Calculated properties

## gaseous (SiMeCl2)2, name: 1,1,2,2-tetrachloro-1,2-dimethyldisilane
ωB97X-D3(BJ) results
d(C-H): 1.101 angstrom
d(Si-C): 1.846 angstrom
d(Si-Cl): 2.055 angstrom
d(Si–Si): 2.312 angstrom

## gaseous nPrSH, name: 1-propanethiol
ωB97X-D3(BJ) results
d(C-H): 1.094 angstrom
C–C bond length: 1.525 angstrom
d(C-S): 1.814 angstrom
d(S-H): 1.339 angstrom

## gaseous OCH3⁻, singlet, anion of: methoxy radical
ωB97X-D3(BJ) results
d(C-H): 1.134 angstrom
carbon–oxygen distance: 1.340 angstrom

## gaseous CH2Ph⁺, singlet, cation of: benzyl radical
ωB97X-D3(BJ) results
d(C-H): 1.094 angstrom
shortest C–C bond length: 1.369 angstrom
C-C bond length (max.): 1.444 angstrom

## gaseous EtNH2, name: ethylamine
ωB97X-D3(BJ) results
d(C-H): 1.095 angstrom
d(C–C): 1.528 angstrom
d(C-N): 1.462 angstrom
d(N-H): 1.014 angstrom

## gaseous MeNO2⁺, doublet, cation of: nitromethane
ωB97X-D3(BJ) results
d(C-H): 1.093 angstrom
carbon–nitrogen distance: 1.490 angstrom
minimum bond length d_min(N–O): 1.165 angstrom
largest nitrogen–oxygen bond length: 1.302 angstrom

## gaseous MeSO3H, name: methanesulfonic acid
ωB97X-D3(BJ) results
d(C-H): 1.089 angstrom
carbon–sulfur distance: 1.763 angstrom
minimum bond length d_min(S–O): 1.432 angstrom
largest sulfur–oxygen bond length: 1.599 angstrom
d(O-H): 0.967 angstrom

## gaseous Et2S2, name: diethyl disulfide
ωB97X-D3(BJ) results
d(C-H): 1.101 angstrom
C–C bond length: 1.521 angstrom
d(C-S): 1.812 angstrom
d(S–S): 2.028 angstrom

## a Si vacancy with added 2 H near the interface of SiO2 on the polar faces of 4H-SiC, 3.2 Å into the 4H-SiC from interface 1, the Si face, (0001), of 4H-SiC against SiO2
r2SCAN results
remark: one site in one model; this method missed its lab check
C–H interatomic distance, q = -1: 1.091 angstrom
ωe of the C-H stretch, charge state -1: 3058 cm⁻¹
C-H stretch wavenumber with anharmonic correction, charge -1: 2921 cm⁻¹
harmonic C–D stretching frequency, charge state -1: 2245 cm⁻¹
C-D stretch frequency including anharmonicity, defect charge -1: 2171 cm⁻¹

## gaseous c-C6H12, name: cyclohexane
ωB97X-D3(BJ) results
d(C-H): 1.106 angstrom
C–C bond length: 1.532 angstrom

## gaseous CH2=C=CH2, name: allene
ωB97X-D3(BJ) results
d(C-H): 1.085 angstrom
C–C bond length: 1.302 angstrom

## gaseous H2CN, name: methaniminyl radical
ωB97X-D3(BJ) results
d(C-H): 1.098 angstrom
carbon–nitrogen distance: 1.239 angstrom

## gaseous CH2CN, name: cyanomethyl radical
ωB97X-D3(BJ) results
d(C-H): 1.081 angstrom
d(C–C): 1.386 angstrom
d(C-N): 1.163 angstrom

## gaseous tBuNH2⁺, doublet, cation of: tert-butylamine
ωB97X-D3(BJ) results
d(C-H): 1.100 angstrom
shortest C–C bond length: 1.531 angstrom
C-C bond length (max.): 1.590 angstrom
d(C-N): 1.423 angstrom
d(N-H): 1.020 angstrom

## gaseous HC3N, name: cyanoacetylene
ωB97X-D3(BJ) results
d(C-H): 1.067 angstrom
shortest C–C bond length: 1.197 angstrom
C-C bond length (max.): 1.386 angstrom
d(C-N): 1.151 angstrom

## gaseous i-C3F7OCH3, name: heptafluoroisopropyl methyl ether
ωB97X-D3(BJ) results
d(C-H): 1.099 angstrom
minimum bond length d_min(C–O): 1.358 angstrom
largest carbon–oxygen bond length: 1.436 angstrom
minimum bond length d_min(C–F): 1.340 angstrom
largest carbon–fluorine bond length: 1.376 angstrom
C–C bond length: 1.562 angstrom

## gaseous HCNH, name: iminomethyl radical
ωB97X-D3(BJ) results
d(C-H): 1.098 angstrom
carbon–nitrogen distance: 1.228 angstrom
d(N-H): 1.020 angstrom